Crystal	Symmetry	System	Method	Remark	Result
PtNi5Sn2	I4/mmm	-	SevenNet-l3i5 (machine-learned potential)	without LO-TO splitting	highest-frequency Γ mode without LO–TO splitting 248 cm^-1
R-niobia	-	-2% uniaxial strain along [001]	PET-OMat-S (machine-learned potential)	-	strain-induced change in total energy 3.704 meV per atom; stress along the uniaxial loading direction (positive for tension) -4.214 GPa
monoclinic ZnPbSn2Te4	P2/m, monoclinic	-	r2SCAN	-	volume per atom 30.7 Å3/atom
trigonal In2Ga2NSb3	P3m1, trigonal	+2.4% shear strain between [11-20] and [0001]	HSE06	-	density of electronic states g(E) within roughly 0.2 eV on either side of the Fermi level 0.112 states/eV per atom; strain-induced change in total energy 1.191 meV per atom; shear stress τ 0.593 GPa
Cu2P	Fm-3m	-	RPA@r2SCAN	-	heat of formation -0.05 eV atom⁻¹
tetragonal Ba2Y2LiAg3	I4mm, tetragonal	-	MACE-MPA-0 (machine-learned potential)	-	lowest optical-branch frequency at the BZ center (negative for an imaginary mode) 39.36 cm^-1
cubic YZrF6	Fm-3m, cubic	-	MS0	-	calculated bandgap 0.00 eV
Al4AsSbBi2	P2/m	-	LDA	-	density of electronic states g(E) within roughly 0.2 eV on either side of the Fermi level 0.440 states/eV per atom
monoclinic Ag2Al2SSe3	C2, monoclinic	+2.4% uniaxial strain along [100]	LDA	-	strain-induced change in total energy 1.910 meV per atom; stress along the uniaxial loading direction (positive for tension) 1.187 GPa
half-Heusler YNiBi	F-43m, cubic	at 2 GPa	r2SCAN	-	calculated bandgap 0.32 eV
rhombohedral CdMg3S3Se	R3m, rhombohedral	-	r2SCAN+rVV10	-	m_e* 0.24 mₑ
rhombohedral Rb2LuGaCl6	R-3, rhombohedral	-	optB88-vdW	-	volume per atom 30.9 Å3/atom
cubic Sr4Al6O12Te	I-43m, cubic	-	HSE06	-	lowest optical-branch frequency at the BZ center (negative for an imaginary mode) 63.05 cm^-1
tetragonal Sr5LaMg2Ag4	I4/mmm, tetragonal	-	PBEsol+SOC	-	density of electronic states g(E) within roughly 0.4 eV on either side of the Fermi level 0.781 states/eV per atom
monoclinic AuPS2	Cm, monoclinic	-	r2SCAN+D3(BJ)	-	heat of formation -0.21 eV atom⁻¹
orthorhombic Ca3PdAs4	Immm, orthorhombic	on the lattice of Sr3PdAs4	PET-OMAD-S (machine-learned potential)	without LO-TO splitting	highest-frequency Γ mode without LO–TO splitting 234 cm^-1